formula; system; functional; remark; result
amorphous In-Ga oxide (In:Ga = 2:1); "O atom (bonded to 4 In; 2.40 Å from the defect) at interstitial H (charge +1; as a hydroxyl; nearest metals In at 2.5 Å, In at 2.6 Å, Ga at 2.6 Å, In at 2.6 Å and In at 2.7 Å)"; LAK on r²SCAN geometries; "such values missed their lab check; a learned potential made the glass"; electric quadrupole coupling constant C_Q of the O-17 nucleus 2.49 MHz
InGaZnO₄ (amorphous); "O atom (bonded to 2 In and 1 Zn; 3.64 Å from the defect) at an O vacancy holding one H (charge +1; as H on metal; the missing O was bonded to 3 In and 1 Zn; nearest metals In at 2.1 Å, In at 2.3 Å, In at 2.4 Å, Zn at 2.4 Å and Zn at 3.0 Å)"; LAK on r²SCAN geometries; "such values missed their lab check; a learned potential made the glass"; electric quadrupole coupling constant C_Q of the O-17 nucleus 4.51 MHz
amorphous In-Ga-Zn oxide (In:Ga:Zn = 4:2:3); "O atom (bonded to 1 In, 1 Ga and 1 Zn; 3.34 Å from the defect) (the lower in coupling of 2 such) at an O vacancy holding one H (charge -1; as H on metal; the missing O was bonded to 2 In and 2 Zn; nearest metals In at 2.1 Å, Zn at 2.2 Å, Zn at 2.3 Å, In at 2.4 Å and In at 2.8 Å)"; LAK on r²SCAN geometries; "such values missed their lab check; a learned potential made the glass; it may ionize in a larger cell; metals trap two of the electrons, and in HSE06 such forms are almost never as stable as charge +1"; electric quadrupole coupling constant C_Q of the O-17 nucleus 3.84 MHz
a-GaZnO (Ga:Zn = 1:2); "O atom (bonded to 2 Ga and 1 Zn; to 2 Ga and 2 Zn without the defect; 2.45 Å from the defect) at an O vacancy holding one H (charge +1; as H on metal; the missing O was bonded to 1 Ga and 3 Zn; nearest metals Ga at 1.8 Å, Zn at 1.9 Å, Zn at 2.4 Å, Zn at 3.0 Å and Zn at 3.2 Å)"; LAK on r²SCAN geometries; "such values missed their lab check; a learned potential made the glass"; electric quadrupole coupling constant C_Q of the O-17 nucleus 5.11 MHz
amorphous In-Ga-Zn oxide (In:Ga:Zn = 3:1:2); O atom (bonded to 4 In and 1 Zn at 2.11 to 2.49 Å), defect-free, quenched sample 6; HSE06 on r²SCAN geometries; "such values missed their lab check; a learned potential made the glass; the sign means little, as η is near 1"; electric quadrupole coupling constant C_Q of the O-17 nucleus -2.24 MHz
In-Ga-Zn oxide (amorphous, 1:1:2 metal atomic ratio); "O atom (bonded to 1 In, 1 Ga and 1 Zn; 3.04 Å from the defect) at an O vacancy holding one H (charge -1; as H on metal; the missing O was bonded to 1 In and 2 Zn; nearest metals Zn at 1.9 Å, Zn at 2.3 Å, Zn at 2.9 Å, In at 2.9 Å and Zn at 3.3 Å)"; LAK on r²SCAN geometries; "such values missed their lab check; a learned potential made the glass; it may ionize in a larger cell; metals trap two of the electrons, and in HSE06 such forms are almost never as stable as charge +1; includes a lasting rearrangement of the glass"; electric quadrupole coupling constant C_Q of the O-17 nucleus -2.60 MHz
amorphous Ga-Zn oxide (Ga:Zn = 1:1); "O atom (bonded to 3 Ga; 3.99 Å from the defect) at interstitial H (charge -1; as H on metal; nearest metals Ga at 1.6 Å, Ga at 2.2 Å, Ga at 3.0 Å, Zn at 3.1 Å and Zn at 3.3 Å)"; HSE06 on r²SCAN geometries; "such values missed their lab check; a learned potential made the glass; usually not the lowest form at this charge"; electric quadrupole coupling constant C_Q of the O-17 nucleus 6.34 MHz
In-Ga-Zn oxide (amorphous, 2:1:3 metal atomic ratio); O atom (bonded to 2 In and 2 Zn at 1.98 to 2.21 Å) (the higher in coupling of 2 such), quenched, defect-free, sample ID 2; r²SCAN with semicore states; "such values missed their lab check; a learned potential made the glass"; electric quadrupole coupling constant C_Q of the O-17 nucleus -1.47 MHz
In-Ga-Zn oxide (amorphous, 1:3:2 metal atomic ratio); "O atom (bonded to 3 Ga; 3.69 Å from the defect) at an O vacancy holding one H (charge -1; as H on metal; the missing O was bonded to 2 In and 1 Ga; nearest metals In at 1.4 Å, In at 1.8 Å, Ga at 2.3 Å, Zn at 3.4 Å and Zn at 3.4 Å)"; DFT-r2SCAN; "such values missed their lab check; a learned potential made the glass; metals trap two of the electrons, and in HSE06 such forms are almost never as stable as charge +1"; "electric quadrupole coupling constant C_Q of the O-17 nucleus 6.12 MHz; EFG asymmetry parameter η 0.30"
amorphous In-Ga-Zn oxide (In:Ga:Zn = 10:1:1); "O atom (bonded to 3 In; 3.09 Å from the defect) at interstitial H (charge -1; as a hydroxyl; nearest metals In at 2.5 Å, In at 2.6 Å, In at 2.8 Å, In at 2.8 Å and Zn at 3.4 Å)"; HSE06 on r²SCAN geometries; "such values missed their lab check; a learned potential made the glass; it may ionize in a larger cell; metals trap two of the electrons, and in HSE06 such forms are almost never as stable as charge +1"; electric quadrupole coupling constant C_Q of the O-17 nucleus 6.35 MHz
a-InGaO (In:Ga = 1:2); "O atom (bonded to 2 In and 2 Ga; 2.97 Å from the defect) at an O vacancy holding two H (charge +2; as one H on metal and a hydroxyl; the missing O was bonded to 4 Ga; nearest metals Ga at 1.8 Å, Ga at 2.0 Å, Ga at 2.2 Å, Ga at 2.2 Å and Ga at 3.3 Å)"; LAK on r²SCAN geometries; "such values missed their lab check; a learned potential made the glass"; electric quadrupole coupling constant C_Q of the O-17 nucleus -1.72 MHz
amorphous In-Ga-Zn oxide (In:Ga:Zn = 1:1:4); "O atom (of a hydroxyl; neighbours Zn at 1.99 Å (which has 4 O), Zn at 2.04 Å (5 O), Zn at 2.14 Å (5 O); H at 0.984 Å; 0.98 Å from the defect) at interstitial H (charge +1; as a hydroxyl; nearest metals Zn at 2.3 Å, Zn at 2.4 Å, Zn at 2.4 Å, Zn at 2.6 Å and Zn at 2.7 Å)"; DFT-r2SCAN; "such values missed their lab check; a learned potential made the glass; includes a lasting rearrangement of the glass"; "electric quadrupole coupling constant C_Q of the O-17 nucleus -5.44 MHz; EFG asymmetry parameter η 0.32"
amorphous In-Ga-Zn oxide (In:Ga:Zn = 1:3:6); "O atom (neighbours Ga at 1.86 Å (which has 4 O), Ga at 1.86 Å (4 O), Zn at 2.06 Å (4 O); 2.3 Å from the defect) at an O vacancy (charge +2; the missing O was bonded to 1 In, 1 Ga and 1 Zn; nearest metals Ga at 2.3 Å, Zn at 2.4 Å, In at 2.5 Å, Ga at 2.7 Å and Zn at 3.2 Å)"; DFT-r2SCAN; "such values missed their lab check; a learned potential made the glass"; "electric quadrupole coupling constant C_Q of the O-17 nucleus -4.00 MHz; EFG asymmetry parameter η 0.66"
In-Ga-Zn oxide (amorphous, 1:2:1 metal atomic ratio); O atom (bonded to 1 In, 1 Ga and 2 Zn at 1.89 to 2.15 Å), quenched, defect-free, sample ID 2; HSE06 on r²SCAN geometries; "such values missed their lab check; a learned potential made the glass"; electric quadrupole coupling constant C_Q of the O-17 nucleus -3.31 MHz
In₂O₃ (amorphous); O atom (bonded to 4 In at 2.11 to 2.36 Å), quenched, defect-free, sample ID 3; DFT-r2SCAN; "such values missed their lab check; a learned potential made the glass"; "electric quadrupole coupling constant C_Q of the O-17 nucleus -2.06 MHz; EFG asymmetry parameter η 0.73"
In-Ga-Zn oxide (amorphous, 2:2:1 metal atomic ratio); "O atom (bonded to 1 In and 2 Ga; 1.72 Å from the defect) at interstitial H (charge +1; as a hydroxyl; nearest metals Ga at 2.4 Å, In at 2.5 Å, Ga at 2.7 Å, Ga at 2.8 Å and In at 3.2 Å)"; LAK on r²SCAN geometries; "such values missed their lab check; a learned potential made the glass"; electric quadrupole coupling constant C_Q of the O-17 nucleus 3.46 MHz
a-InZnO (In:Zn = 1:3); O atom (bonded to 2 In and 2 Zn at 2.07 to 2.15 Å), quenched, defect-free, sample ID 2; HSE06 on r²SCAN geometries; "such values missed their lab check; a learned potential made the glass"; electric quadrupole coupling constant C_Q of the O-17 nucleus 3.76 MHz
a-InZnO (In:Zn = 1:1); "O atom (bonded to 2 In and 2 Zn; 4.00 Å from the defect) at interstitial H (charge -1; as H on metal; nearest metals Zn at 1.6 Å, In at 2.1 Å, In at 2.3 Å, Zn at 2.6 Å and Zn at 3.1 Å)"; HSE06 on r²SCAN geometries; "such values missed their lab check; a learned potential made the glass; usually not the lowest form at this charge; includes a lasting rearrangement of the glass; the sign means little, as η is near 1"; electric quadrupole coupling constant C_Q of the O-17 nucleus 1.45 MHz
a-InGaO (In:Ga = 3:1); O atom (bonded to 4 In at 2.07 to 2.30 Å), quenched, defect-free, sample ID 1; HSE06 on r²SCAN geometries; "such values missed their lab check; a learned potential made the glass"; electric quadrupole coupling constant C_Q of the O-17 nucleus 3.34 MHz
a-InZnO (In:Zn = 2:1); O atom (bonded to 3 In and 1 Zn at 1.96 to 2.41 Å), quenched, defect-free, sample ID 1; LAK on r²SCAN geometries; "such values missed their lab check; a learned potential made the glass"; electric quadrupole coupling constant C_Q of the O-17 nucleus 3.10 MHz
In-Ga-Zn oxide (amorphous, 2:1:1 metal atomic ratio); "O atom (bonded to 2 In and 1 Ga; to 2 In, 1 Ga and 1 Zn without the defect; 2.70 Å from the defect) at an O vacancy holding two H (charge 0; as two H on metals; the missing O was bonded to 2 Ga and 1 Zn; nearest metals Ga at 1.9 Å, Zn at 1.9 Å, Ga at 2.2 Å, Ga at 2.8 Å and In at 3.6 Å)"; LAK on r²SCAN geometries; "such values missed their lab check; a learned potential made the glass; includes a lasting rearrangement of the glass"; electric quadrupole coupling constant C_Q of the O-17 nucleus 4.55 MHz
amorphous In-Ga-Zn oxide (In:Ga:Zn = 5:1:6); "O atom (bonded to 2 In and 1 Ga; 2.87 Å from the defect) at an O vacancy holding two H (charge +2; as one H on metal and a hydroxyl; the missing O was bonded to 1 In, 1 Ga and 1 Zn; nearest metals Zn at 1.7 Å, Ga at 2.0 Å, In at 2.8 Å, Zn at 3.3 Å and Zn at 3.3 Å)"; LAK on r²SCAN geometries; "such values missed their lab check; a learned potential made the glass"; electric quadrupole coupling constant C_Q of the O-17 nucleus 4.07 MHz
amorphous In-Ga-Zn oxide (In:Ga:Zn = 5:1:3); "O atom (neighbours Zn at 1.88 Å (which has 3 O), Zn at 2.05 Å (5 O), In at 2.07 Å (4 O); H at 2.26 Å; 2.26 Å from the defect) at an O vacancy holding one H (charge -1; as H on metal; the missing O was bonded to 1 Ga and 2 Zn; nearest metals In at 1.6 Å, In at 1.8 Å, Zn at 1.9 Å, Zn at 3.5 Å and In at 3.6 Å)"; LAK on r²SCAN geometries; "such values missed their lab check; a learned potential made the glass; it may ionize in a larger cell; metals trap two of the electrons, and in HSE06 such forms are almost never as stable as charge +1"; "electric quadrupole coupling constant C_Q of the O-17 nucleus 4.49 MHz; EFG asymmetry parameter η 0.64"
In-Ga-Zn oxide (amorphous, 4:1:1 metal atomic ratio); "O atom (bonded to 3 In and 1 Ga; 3.94 Å from the defect) at interstitial H (charge -1; as a hydroxyl; nearest metals In at 2.3 Å, Zn at 2.4 Å, In at 2.5 Å, Zn at 2.5 Å and In at 2.7 Å)"; HSE06 on r²SCAN geometries; "such values missed their lab check; a learned potential made the glass; it may ionize in a larger cell; metals trap two of the electrons, and in HSE06 such forms are almost never as stable as charge +1; the sign means little, as η is near 1"; electric quadrupole coupling constant C_Q of the O-17 nucleus -2.20 MHz